First-principles data

Task: estimate the PBEsol result for ZnSiN2 (R-3m) (+0.5% uniaxial strain along [0001]).
Answer: energy relative to the unstrained structure 0.227 meV atom⁻¹ and stress along the uniaxial loading direction (positive for tension) 2.340 GPa

Q: What does BEEF-vdW give for cubic BAs (F-43m) (+3.6% shear strain between [110] and [001])?
A: The energy relative to the unstrained structure is 8.159 meV atom⁻¹ and the shearing stress is 5.163 GPa.

Task: estimate the PBEsol result for ordered Cd₀.₁₂₅Zn₀.₈₇₅Se₀.₂₅Te₀.₇₅ (Pmm2) (+1.6% biaxial strain in the (010) plane).
Answer: energy relative to the unstrained structure 4.092 meV atom⁻¹ and ⟨σ_∥⟩ (tension positive) 1.492 GPa

Task: estimate the PET-MAD-S 1.6 (machine-learned potential) result for Mg2NiN2 (C2/m) (+3% biaxial strain in the (001) plane).
Answer: energy relative to the unstrained structure 15.68 meV atom⁻¹ and ⟨σ_∥⟩ (tension positive) 6.724 GPa

Task: estimate the PBEsol result for ordered Mg₀.₅Cd₀.₅O (R3m) (+3.6% biaxial strain in the (0001) plane, other dimensions held).
Answer: energy relative to the unstrained structure 23.22 meV atom⁻¹ and ⟨σ_∥⟩ (tension positive) 7.141 GPa

Task: estimate the AM05 result for Cu2CdGeTe4 (I-42m) (+0.8% uniaxial strain along [001]).
Answer: energy relative to the unstrained structure 0.181 meV atom⁻¹ and stress along the uniaxial loading direction (positive for tension) 0.308 GPa

Task: estimate the WC result for zinc-blende GaN (F-43m) (-0.8% biaxial strain in the (001) plane).
Answer: energy relative to the unstrained structure 1.369 meV atom⁻¹ and ⟨σ_∥⟩ (tension positive) -2.044 GPa

Q: What does r2SCAN give for ordered Cs₀.₅Rb₀.₅BiS₂ (C2) (+3.6% shear strain between [100] and [010])?
A: The energy relative to the unstrained structure is 1.017 meV atom⁻¹ and the shearing stress is 0.250 GPa.